{"compound": "BaAu2O2", "space_group": "I41/amd", "method": "r²SCAN with spin-orbit coupling", "VBM spin splitting (r2SCAN) [meV]": 0.000, "r²SCAN linear spin-splitting constant α_VBM [eV Å]": 0.00, "relative weight of the Rashba component in the r2SCAN valence-band-edge spin texture [%]": 0.00, "r²SCAN spin-splitting energy ΔE at the CBM [meV]": 0.000, "linear spin-splitting coefficient at the conduction band minimum (r2SCAN) [eV Å]": 0.00}